Computed values

GeMoO₄ [P2₁2₁2]; HSE06; HSE06 bulk modulus 252 GPa; shear modulus calculated with the HSE06 hybrid functional 117 GPa; modulus of elasticity (HSE06) 304 GPa
corundum-type cobalt(III) oxide; HSE06; HSE06 bulk modulus 286 GPa; shear modulus calculated with the HSE06 hybrid functional 183 GPa; modulus of elasticity (HSE06) 453 GPa
ordered TaCoGe₀.₅Si₀.₅ [P-4m2]; HSE06; HSE06 bulk modulus 220 GPa; shear modulus calculated with the HSE06 hybrid functional 126 GPa; modulus of elasticity (HSE06) 317 GPa
Ta₂Ti₃Zn₂O₁₃ [P-1]; HSE06; HSE06 bulk modulus 171 GPa; shear modulus calculated with the HSE06 hybrid functional 72 GPa; modulus of elasticity (HSE06) 189 GPa